Simulation summary

Formula; Case; Method; Remark; Quadrupole coupling C_Q of ¹¹⁵In [MHz]
amorphous InGaZnO4 with a low mass density of 5.53 g cm⁻³; "In atom (bonded to 6 O; to 5 O without the defect; 2.61 Å from the defect) at interstitial H (charge +1; as a hydroxyl; nearest metals In at 2.5 Å, Zn at 2.6 Å, In at 2.6 Å, Zn at 2.7 Å and Ga at 2.9 Å)"; HSE06 on r2SCAN geometries; "such values missed their lab check, which had only other elements; a learned potential made the glass; includes a lasting rearrangement of the glass"; 194